{"formula": "cubic CdZn3S4", "sg": "P-43m, cubic", "xc": "DFT-HSE06", "volume [Å3/atom]": 21.3}
{"formula": "orthorhombic Ti6InBi", "sg": "Amm2, orthorhombic", "case": "(122) facet", "xc": "DFT-r2SCAN", "surface energy [J m⁻²]": 1.46}
{"formula": "orthorhombic Ca3MgO4", "sg": "Cmmm, orthorhombic", "case": "(010) facet", "xc": "DFT-r2SCAN", "surface energy [J m⁻²]": 0.79}
{"formula": "orthorhombic Cs2AgNbS4", "sg": "Fddd, orthorhombic", "case": "zirconium-for-niobium substitution (ZrNb)", "xc": "the study of a defect (r2SCAN+rVV10, against HSE06's band edges)", "E_form (mid-gap Fermi level, growth conditions favoring the defect) [eV]": 0.42}
{"formula": "hexagonal Co2SbSe", "sg": "P-6m2, hexagonal", "xc": "r2SCAN+rVV10", "magnetic moment per atom [Bohr magnetons per atom]": 0.66}
{"formula": "MgCd2ZnSe4", "sg": "I-4", "xc": "DD-r2SCANH with spin-orbit coupling", "calculated bandgap [eV]": 2.56}
{"formula": "orthorhombic Al5O3N3", "sg": "Pmm2, orthorhombic", "xc": "DFT-r2SCAN", "theoretical density [g/cm³]": 3.01, "energy relative to competing phases [meV per atom]": 117, "cohesive energy Ec [eV/atom]": 5.99}
{"formula": "monoclinic BiInSe2", "sg": "C2/m, monoclinic", "xc": "r2SCAN+rVV10", "magnetic moment per atom [Bohr magnetons per atom]": 0.00}
{"formula": "antiperovskite Sc3InN", "sg": "Pm-3m, cubic", "case": "(100) facet", "xc": "DFT-r2SCAN", "adsorption energy of the undissociated N2 molecule with the r²SCAN meta-GGA [eV]": -3.89}
{"formula": "monoclinic lithium stannate", "sg": "C2/c, monoclinic", "xc": "DFT-r2SCAN", "elastic shear modulus [GPa]": 58, "modulus of elasticity in tension [GPa]": 146}
{"formula": "monoclinic SnSe5", "sg": "C2/m, monoclinic", "xc": "DD-r2SCANH with spin-orbit coupling", "calculated bandgap [eV]": 0.75}
{"formula": "Bi2Si2O7", "sg": "C2/m", "xc": "DFT-HSE06", "calculated min. direct gap [eV]": 3.54}
{"formula": "trigonal Hf36GaSn18P17", "sg": "P-3m1, trigonal", "xc": "DFT-r2SCAN", "calculated bandgap [eV]": 0.00}
{"formula": "tetragonal MoBe4Cd3Sn8P16", "sg": "I-4, tetragonal", "xc": "r2SCANh", "theoretical density [g/cm³]": 4.48, "energy relative to competing phases [meV per atom]": 111}
{"formula": "tetragonal Ca2Cu6P5", "sg": "I4/mmm, tetragonal", "xc": "r2SCAN+rVV10", "theoretical density [g/cm³]": 5.32, "energy relative to competing phases [meV per atom]": 0, "cohesive energy Ec [eV/atom]": 4.17, "D(EF) [per eV per atom]": 0.17}
{"formula": "hexagonal gallium(II) sulfide", "xc": "r2SCAN+D3", "energy per unit area required to peel a layer from the bulk [meV Å⁻²]": 16.9}
{"formula": "monoclinic LaBi3Se6", "sg": "P21/m, monoclinic", "xc": "r2SCAN+rVV10", "volume [Å3/atom]": 27.9}
{"formula": "PbMgO3", "sg": "R-3", "case": "(0001) surface, against: InP", "xc": "band alignment (HSE06, as a correction to r2SCAN)", "remark": "about 0.5 eV more on a face of like energy", "HSE06 valence band offset (hole barrier) from InP [eV]": 1.47}
{"formula": "LiNbO3-type zinc metastannate", "xc": "DFT-PBEsol", "magnetic moment per atom [Bohr magnetons per atom]": 0.00}
{"formula": "Dy2CuGe2O8", "sg": "Cm", "xc": "DFT-r2SCAN", "theoretical density [g/cm³]": 7.14, "energy relative to competing phases [meV per atom]": 7}
{"formula": "cubic Zr6PtSn", "sg": "Pm-3, cubic", "case": "(111) facet", "xc": "DFT-r2SCAN", "vacuum work function [eV]": 3.32}
{"formula": "monoclinic Cu2In2Te3S", "sg": "C2, monoclinic", "xc": "HSE06 with spin-orbit coupling", "ΔEg (smallest vertical gap minus band gap, HSE06 with SOC) [eV]": 0.00, "Eg(HSE06) − Eg(HSE06+SOC) [eV]": 0.17}
{"formula": "hexagonal LiHg3", "sg": "P63/mmc, hexagonal", "xc": "DFT-r2SCAN", "incompressibility [GPa]": 31}
{"formula": "hexagonal Mg4NiRh", "sg": "P6222, hexagonal", "case": "(11-21) facet, non-spin-polarized", "xc": "r2SCAN+rVV10", "surface energy [J m⁻²]": 1.37}